{"formula": "rock-salt PbPo", "case": "(110) facet, outermost layer a half-occupied layer of PbPo, subsurface PbPo", "xc": "r2SCAN+rVV10", "γ_surf [J m-2]": 0.42}
{"formula": "rhombohedral GaAl3O6", "sg": "R-3, rhombohedral", "case": "(10-11) facet, outermost layer GaO, subsurface O", "xc": "r²SCAN", "γ_surf [J m-2]": 2.14}
{"formula": "orthorhombic La2OSe2", "sg": "Pnma, orthorhombic", "case": "(101) facet, outermost layer Se (out of LaSe), subsurface La (out of LaSe) and Se", "xc": "r2SCAN+rVV10", "γ_surf [J m-2]": 0.71}
{"formula": "gamma2-CoZn13", "case": "(100) facet, outermost layer Zn, subsurface 2 Zn", "xc": "r²SCAN", "γ_surf [J m-2]": 1.10}
{"formula": "YAlGe", "sg": "Cmcm", "case": "(010) surface, ending in half a plane of Al over Ge", "xc": "r²SCAN", "γ_surf [J m-2]": 1.33}
{"formula": "AlV3O9", "sg": "C2/c", "case": "(100) surface, ending in half a plane of Al over O", "xc": "r²SCAN", "γ_surf [J m-2]": 0.69}
{"formula": "rhombohedral Ba2CdB6O12", "sg": "R-3, rhombohedral", "case": "(0001) facet, outermost layer Ba, subsurface 3 O", "xc": "r²SCAN", "γ_surf [J m-2]": 0.51}
{"formula": "cubic Cr3Ir", "sg": "Pm-3n, cubic", "case": "(111) facet, outermost layer a half-occupied layer of Ir, subsurface 3 Cr", "xc": "r²SCAN", "γ_surf [J m-2]": 2.48}